Simulation summary

crystal & space group & system & method & remark & result \\
\hline
MoGa7Si8O28 & No. 1 & - & r²SCAN & the magnetic order is undecided & highest magnetic moment on any atom 1.53 μ_B; μ_0M_s 0.07 T; ferromagnetic stabilization energy relative to the lowest competing magnetic order 0.0 meV per magnetic atom \\
Y4IrSi3 & Pmm2 & - & r²SCAN & - & cell volume per atom 22 Å³ per atom \\
Ta13Cr3 & Amm2 & - & r²SCAN & - & magnetization M 0.0 μ_B/atom \\
(211) chalcopyrite lithium selenoindate surface & - & - & r²SCAN & - & specific surface energy 0.6 J m-2 \\
Nb2TiZnO8 & No. 3 & - & r2SCAN+rVV10 & - & cell volume per atom 11 Å³ per atom \\
NiAs-type MnSb & P63/mmc & - & r2SCAN with the RPA's correction & - & mean formation energy of a set of vacancies (RPA-corrected) 1.42 eV \\
MoOF3 (molybdenum oxide trifluoride) & No. 44 & - & HSE06+D3 & - & E_form -2.3 eV atom⁻¹ \\
(010) BaZnSe2O6 surface & No. 14 & - & r2SCAN+rVV10 & - & specific surface energy 0.5 J m-2 \\
Zr5Sb4 & P63/mcm & - & r²SCAN & - & shear modulus G 51 GPa; Young's modulus E 133 GPa \\
B-diniobium pentoxide & - & - & r²SCAN & - & magnetization M 0.0 μ_B/atom \\
CsBSe3 & No. 14 & - & HSE06 & - & calculated band gap 2.7 eV \\
Cd2GeS4 & No. 121 & - & DD-RSH-CAM with spin-orbit coupling & - & calculated band gap 3.7 eV \\
(10-10) Zr4AlN3 surface & No. 194 & - & r²SCAN & - & adsorption energy E_ads of F at the r2SCAN level -2.564 eV \\
Al4Hf2C5 & No. 166 & interstitial boron atom & r²SCAN & - & interstitial boron binding energy 0.69 eV; effective volume of one added boron atom -0.2 Å3; change in the cell's net magnetic moment due to a single boron interstitial 0.00 μ_B \\
V3Ti & No. 71 & - & r²SCAN & - & highest magnetic moment on any atom 1.67 μ_B; μ_0M_s 0.00 T; modulus of the electron spin polarization P(EF) 0.00 % \\
Be16TeSe7S8 & I-42m & - & r2SCANh & - & E_form -1.0 eV atom⁻¹ \\